DFT results

When HNMe2 adsorbed on Pt(111), with a quarter layer of O in fcc hollows (2×2) (associative (non-dissociative) adsorption at 0.94 nm⁻²) is calculated with r²SCAN+rVV10, the shortest bond from adsorbate N to surface Pt is 2.18 angstrom and the maximum change in C–N bond length upon adsorption is 0.030 angstrom.